Cu2CdGeTeS3 (Cm) by r2SCAN+rVV10 → rigidity modulus 26 GPa, Young's modulus 71 GPa